Calculated properties

| compound | system | functional | result |
|---|---|---|---|
| orthorhombic antipolar ZrO₂ (space group No. 61, Pbca) containing uncompensated oxygen vacancies on 3.12% of the O sublattice | epitaxially constrained to the polar phase's -2% biaxially strained (001) plane, in its own most stable orientation, Zr₃₂O₆₂ cell | r²SCAN+rVV10 | Bader charge of Zr (average) 2.61 e; Bader charge of O (average) -1.35 e |
| t-ZrO₂ (P42/nmc) | 0% biaxial strain relative to the polar phase's (011) plane, lowest-energy orientation for this phase | r²SCAN+rVV10 | Bader charge of Zr (average) 2.69 e |
| ZrO₂ in the monoclinic P21/c phase, anion-codoped with N (1.56% of anion sites) and Cl (1.56% of anion sites) | Zr₃₂O₆₂NCl supercell, zero stress | r²SCAN+rVV10 | Bader charge of Zr (average) 2.67 e; Bader charge of O (average) -1.34 e; Bader charge of N (average) -1.67 e; Bader charge of Cl (average) -0.70 e |